compound  space group  system  method  remark  result
SiC  F$\bar{4}$3m  V_C defect at the 90° Shockley partial with C core, Burgers vector 1/6⟨112⟩, line along ⟨110⟩, glide plane (111), core structure: glide set, with the double-period reconstruction, one defect per 12.3 Å of line  DFT (r2SCAN)  this method missed its lab check in Si  defect–dislocation binding energy at E$_{F}$ = E$_{V}$ + 0.52 eV, positive for attraction 1.88 eV; defect–dislocation binding energy at E$_{F}$ = E$_{V}$ + 1.72 eV, positive for attraction 3.68 eV
Si  Fd$\bar{3}$m  interstitial Mo at the perfect screw dislocation, Burgers vector 1/2⟨110⟩, line along ⟨110⟩, core structure: glide set, reconstructed with a double period, one defect per 15.4 Å of line  HSE06 on r²SCAN geometries  the same calculation in r2SCAN missed its lab check  defect–dislocation binding energy at E$_{F}$ = E$_{V}$ + 0.22 eV, positive for attraction 0.64 eV; defect–dislocation binding energy at E$_{F}$ = E$_{V}$ + 0.95 eV, positive for attraction 0.73 eV